DFT results

Task: estimate the SevenNet-0 (machine-learned potential) result for ordered Ga1.5Al0.5O3 in #8 (P = 2 GPa).
Answer: V/N 11 Å³ per atom

Task: estimate the GGA-PBE result for a sheet of Nb3S4Se4W (ε_yy = +3%, other strain components zero, y in-plane and ⊥ shortest lattice vector).
Answer: density of states N(E) averaged over approximately E_F ± 0.2 eV 0.622 states/eV per atom

Task: estimate the GGA-PBEsol result for ordered In0.75Ga0.25Sb in #38.
Answer: V/N 33 Å³ per atom

Task: estimate the DFT-LDA result for ordered AlP0.5Sb0.5 in #160 ((0001) biaxial strain, ε = -0.5%).
Answer: lowest zone-center optical phonon frequency (negative if imaginary) 74.20 cm-1